The initial uptake of tetraisopropoxohafnium with no inhibitor on clean Cu(111) surface versus an a-Al2O3 surface with 7.2 OH groups per nm² (precursor at 10 Pa) was studied in transition-state theory on optB88-vdW//r²SCAN+rVV10 (no better than guessing on published processes) (remark: r2SCAN+rVV10 missed its lab check on sticking probabilities; first steps on ideal surfaces, not a film's selectivity; one patch of a glass that a learned potential made; the slab has a lower form; this approach missed its lab check on selectivity; uptake on Al2O3 may be too high; uptake on Cu(111) may be too high), where its log10 of the uptake selectivity for Cu(111) over Al2O3 (ratio of rates) at 250 °C equals -0.1 and its log10 of the uptake selectivity for Cu(111) over Al2O3 (ratio of rates) at 350 °C equals -0.8.